Computed values

ordered Ba₀.₅Sr₀.₅ZrO₃ in Imm2, orthorhombic by DFT (PBEsol) → energy relative to the composition-weighted average of SrZrO₃ and BaZrO₃ in their Imma forms 10.11 meV/atom